{"compound": "chlorine–nitrogen-vacancy complex in the vicinity of the Si(001)–Si2N2O interface", "system": "0.2 Å into the Si from interface 1", "method": "HSE", "remark": "one site in one model; this method missed its lab check", "transition level above valence band of Si (+2/+1) [eV]": 0.26, "transition level above valence band of Si (+1/0) [eV]": 0.71}
{"compound": "N on Si's site with added H near the interface of nitrided SiO2 on Si(001)", "system": "2.6 Å into the Si from interface 1", "method": "HISS", "remark": "one site in one model; the passivant doesn't stay bonded at the defect; includes a wider rearrangement of the stack; the same calculation in HSE06 missed its lab check", "transition level above valence band of Si (+2/+1) [eV]": 0.01, "transition level above valence band of Si (+1/0) [eV]": 0.66, "transition level above valence band of Si (0/-1) [eV]": 1.24}
{"compound": "a Si vacancy near the interface of HfO2 on Si(001)", "system": "8.5 Å into the Si from interface 2, the lower (001) face of Si against HfO2, at a site bonded to 4 Si", "method": "r²SCAN", "remark": "one site in one model; one charge is only metastable; a nearby site is lower; a lower state of another sort isn't counted; the same calculation in HSE06 missed its lab check", "transition level above valence band of Si (+2/+1) [eV]": -0.37, "transition level above valence band of Si (-1/-2) [eV]": 0.83}
{"compound": "O vacancy near an interface of the Hf0.5Zr0.5O2/SiO2/Si(001) stack", "system": "0.1 Å into the amorphous Hf0.5Zr0.5O2 from interface 2, the first interface of SiO2 with Hf0.5Zr0.5O2", "method": "HISS", "remark": "one site in one model; one charge is only metastable; the glass itself may hold the carrier; the defect moves or rebonds away from this site; includes a wider rearrangement of the stack; a lower structure may be missing; the same calculation in HSE06 missed its lab check", "transition level above valence band of Si (+2/+1) [eV]": 1.47}